DFT results

1. P63/mmc WSe2(0001) on R-3c Ga2O3(0001): r2SCAN+rVV10 interfacial work of separation 0.45 J/m2, closest atomic contact across the interface 2.90 Å, interface dipole potential -0.74 eV
2. tetragonal TaP(101) on top of TiO2(101) [I41/amd]: r2SCAN+rVV10 closest atomic contact across the interface 1.65 Å, interface dipole potential -0.56 eV
3. orthorhombic AlInN2(100) [wurtzite (11-20)] on top of hexagonal MoSe2(0001): r2SCAN+rVV10 interfacial work of separation 0.46 J/m2, closest atomic contact across the interface 2.99 Å, interface dipole potential 0.17 eV
4. Gd5Si3/Si(001) contact, with interfacial W: r2SCAN interface energy 0.53 J/m2
5. tetragonal BaNb4O6(100) on top of orthorhombic TiGe2(111): r2SCAN+rVV10 interfacial work of separation 2.10 J/m2, closest atomic contact across the interface 2.51 Å, work function of BaNb4O6 minus that of TiGe2 -1.10 eV
6. cubic TiN(100) on top of tetragonal PbTiO3(210): r2SCAN+rVV10 closest atomic contact across the interface 2.00 Å, interface dipole potential -0.62 eV
7. orthorhombic TiSi(001) on top of monoclinic HfO2(10-1): r2SCAN+rVV10 closest atomic contact across the interface 1.73 Å, interface dipole potential 0.70 eV
8. Ti in place of Ni at the interface of NiGe(101) on Ge(111), 1.79×10¹⁴ per cm²: HSE06 (remark: an idealized interface; the same calculation in r2SCAN failed its lab check) segregation energy E_seg from the NiGe interior -0.84 eV
9. Sc3Si5/Si(111) contact, with interfacial Be: r2SCAN interface energy 0.54 J/m2
10. Zr-for-Ti substitution at the TiSi2(311)/Si(111) interface, TiSi2 in the C54 phase, 1.3×10¹⁴ atoms/cm²: HSE06 (remark: an idealized interface; the same calculation in r2SCAN failed its lab check) Schottky barrier height change for electrons relative to the clean interface 0.00 eV
11. orthorhombic PbO(100) covered by orthorhombic perovskite YScO3(110): r2SCAN+rVV10 with HSE06 band edges VBO (YScO3 − PbO) -0.61 eV, CBO (YScO3 − PbO) 2.80 eV
12. film of hexagonal Ta5N6(10-10) on tetragonal Cu2ZnGeS4(001): r2SCAN+rVV10 with HSE06 band edges (remark: this method failed a lab check: a barrier's change between two metals on one substrate) electron Schottky barrier 0.75 eV, hole Schottky barrier 0.91 eV
13. Li3PO4(110) (lithiophosphate type) with a Cu(001) overlayer: r2SCAN+rVV10 metal–substrate distance 2.23 Å
14. Cmcm NbB(010) on Pnma Sb2Se3(100): r2SCAN+rVV10 closest atomic contact across the interface 2.37 Å, interface dipole potential -0.85 eV
15. Y0.9B0.1O1.29N0.14 on 4H-SiC: dielectric-dependent PBE0 (remark: a learned potential made the glass) theoretical energy gap of the insulator 4.814 eV
16. Ba/H-terminated diamond(001) contact: r2SCAN with HSE06 band edges (remark: this method failed its lab check) electron Schottky barrier 3.42 eV, hole Schottky barrier 1.88 eV